Formula; Space group; System; Method; Remark; Result
TiN; Fm-3m; Sb substituting for N (Sb_N); PBEsol on r²SCAN geometries; not checked against measurements; solution energy (against bulk Sb and N2) 10.89 eV
IrSi; Pnma; Mn on Si's site; RPBE on r²SCAN geometries; not checked against measurements; solution energy (against bulk Mn and bulk Si) 2.02 eV
a-Sc2O3; -; one H2 molecule, site of lowest insertion energy in one supercell, nearest atom of the unperturbed glass 2.07 Å from its center, tightest contact H–O 1.84 Å; r²SCAN on r²SCAN+rVV10 geometries; "not checked against measurements; a learned potential made the glass; for the intact gas, which may also react with the glass"; solution energy (from the free gas, negative if bound) 0.60 eV
MoC; P-6m2; Li on Mo's site, rich limits set by the pure elements or spontaneous vacancies, ignoring other compounds; PBEsol on r²SCAN geometries; not checked against measurements; "solution energy (Mo-rich, Li from bulk Li) 3.95 eV; solution energy (C-rich, Li from bulk Li) 3.50 eV"
MoSi2; I4/mmm; Y substituting for Mo (Y_Mo); optB86b-vdW on r²SCAN geometries; "not checked against measurements; may not be converged with the cell's size"; solution energy (against bulk Y and bulk Mo) 3.13 eV
WN; Pm-3m; Pd substituting for N (Pd_N); optB86b-vdW on r²SCAN geometries; not checked against measurements; solution energy (against bulk Pd and N2) 4.10 eV
Ta2C; P-3m1; interstitial Pd (Pd_i); PBEsol on r²SCAN geometries; not checked against measurements; solution energy (against bulk Pd) 5.39 eV
amorphous TaC with one added Sb atom; -; relaxed from the largest voids, site-averaged; r2SCAN meta-GGA; "not checked against measurements; a learned potential made the glass; the glass settled further at some sites"; solution energy (against bulk Sb) 1.82 eV